Computed values

When Y2GeMoO8 (I-4) is calculated with PBEsol, the enthalpy of formation is -2.74 eV per atom.
When monoclinic Mg3Zr2TiN6 (C2/m, monoclinic) is calculated with r2SCAN+SOC, the enthalpy of formation is -1.57 eV per atom.
We ran PET-MAD-S 1.6 (machine-learned potential) on trigonal AgIn2GaF6 (P-3m1, trigonal) and found that its enthalpy of formation is -2.10 eV per atom.
When Ge2SO3 (Cm) is calculated with HSE06 (remark: doubtful: it includes the strain energy of another functional's geometry), the enthalpy of formation is -1.09 eV per atom.
When monoclinic Al5P3As2 (Cm, monoclinic) is calculated with r2SCAN, the enthalpy of formation is -0.70 eV per atom.
We ran AM05 on Ca2AuCu (Fm-3m) and found that its enthalpy of formation is -0.33 eV per atom.
We ran HSE06 on HfRuRhGa (F-43m) and found that its enthalpy of formation is -1.07 eV per atom.
We ran LDA on monoclinic Ba3Hf2TiP6 (C2/m, monoclinic) (remark: doubtful: it includes the strain energy of another functional's geometry) and found that its enthalpy of formation is -1.10 eV per atom.